Sr4Se3S [P4/mmm], La on Sr's site, site 1a at 0 0 0, in the growth that favours it most
functional: r2SCAN+rVV10 with HSE06 band edges
remark: further charges may be stable
formation energy ΔE$_{f}$ with the Fermi level at the center of the bandgap: -0.73 eV

pyrite-type RhS$_{2}$
functional: r2SCAN meta-GGA
enthalpy of formation: -0.48 eV/atom

B-Ta$_{2}$O$_{5}$ [No. 15], Gd atom occupying a Ta lattice site
functional: DD-RSH-CAM
remark: further charges may be stable
zero-phonon transition energy for electron capture by the q = -1 defect: 3.57 eV
reorganization energy for electron capture by the q = -1 defect: 1.79 eV
mean phonon energy E$_{ph}$ for capture of an electron by the -1 charge state: 51 meV
lower-bound estimate of the Huang–Rhys parameter S for electron trapping in charge state -1: 35.2
classical energy barrier to non-radiative electron capture by the defect in charge state -1: 0.44 eV
photoluminescence peak energy for radiative recombination of a conduction-band electron with the defect in charge state -1: 1.77 eV

C$_{10}$H$_{9}$AgF$_{3}$N$_{3}$O$_{3}$S(1$\bar{1}$2) [No. 2], terminated by 2 F over H (out of 4 H), H, C (out of CONH), C (out of C$_{4}$ON), CF, ON (out of CONS), half a layer of C$_{4}$H$_{6}$, CS (out of CONS), C, C$_{3}$ON (out of C$_{4}$ON), ONH (out of CONH), Ag, 3 H (out of 4 H) and 2 F
functional: r2SCAN+rVV10
occupied surface-state energy relative to the VBM: 0.10 eV
azimuthally averaged tensile surface stress: 0.1 N/m

Ag$_{2}$Al$_{2}$Se$_{3}$S [No. 5], N atom occupying a S lattice site, in the growth that favours it most
functional: r2SCAN with HSE06 band edges
remark: further charges may be stable
ΔE$_{f}$(q = +1) with the Fermi energy at the VBM: 3.17 eV
ΔE$_{f}$(q = -1) with the Fermi energy at the VBM: 3.22 eV

Fe2TeO6 [P42/mnm], (100) surface, ending in 3 O over Fe2Te
functional: r2SCAN+U
occupied surface-state energy relative to the VBM: 0.32 eV
azimuthally averaged tensile surface stress: 1.1 N/m

akimotoite (MgSiO$_{3}$), (01$\bar{1}$2) surface plane, terminated by O over O and Mg
functional: r2SCAN meta-GGA
shift of the outer O atoms toward the vacuum, relative to the slab midplane: -0.02 Å

Ag$_{2}$MgGeS$_{4}$ [No. 82], Ge-on-Mg antisite defect, in the growth that favours it most
functional: r2SCAN with HSE06 band edges
remark: further charges may be stable
ΔE$_{f}$(q = +2) with the Fermi energy at the VBM: -1.20 eV
ΔE$_{f}$(q = +1) with the Fermi energy at the VBM: -0.13 eV
ΔE$_{f}$(q = 0) with the Fermi energy at the VBM: 0.97 eV

ScTiSbO6 [P-31c], W on Sb's site
functional: r2SCAN with HSE06 band edges
unpaired electron number in the q = +1 state: 0.00
unpaired electron number in the q = 0 state: 1
unpaired electron number in the q = -1 state: 0.00

Bi$_{12}$SnO$_{20}$ [No. 197], Pb atom occupying a Bi lattice site
functional: DD-RSH-CAM
(+/-) thermodynamic transition level above the valence band edge: 1.51 eV
(+/-) thermodynamic transition level below the conduction band edge: 2.63 eV

AgBi3O2(PO4)2 [P1], O vacancy, site 1a at 0.82 0.35 0.01
functional: HSE06 hybrid DFT
remark: further charges may be stable
(2+/0) thermodynamic transition level above the valence band edge: 1.98 eV
(2+/0) thermodynamic transition level below the conduction band edge: 1.74 eV

RbCrV$_{2}$O$_{7}$(100) [No. 13], terminated by half a layer of Rb over O, from the bulk band edges
functional: HSE06 hybrid DFT
EA: 1.70 eV

zinc-blende ZnSe [F-43m], Al on Zn's site next to Al on Zn's site
functional: HSE06 hybrid DFT
total spin moment for q = +2: 0 μB

Si$_{3}$N$_{4}$, interstitial Al (Al$_{\mathrm{i}}$) diffusion, β-phase, singly positive
functional: HSE06 hybrid DFT
remark: this method missed its lab check
ΔE$_{m}$ ([0 0 1] direction): 0.41 eV

Nb0.5Cr0.5B2 [P6/mmm], random alloy
functional: r2SCAN meta-GGA
enthalpy of formation: -0.53 eV/atom

Ti$_{2}$Pt$_{2}$GaBi(101) [No. 122], terminated by Pt over TiBi and, on the other side, terminated by TiBi over Pt
functional: r2SCAN meta-GGA
surface energy averaged over both terminations: 1.57 J/m^2
occupied surface-state energy relative to the VBM: 0.26 eV
energy separation of unfilled surface states below the conduction-band bottom: 0.46 eV
average of the principal surface stresses (mean of both faces, tension positive): 2.1 N/m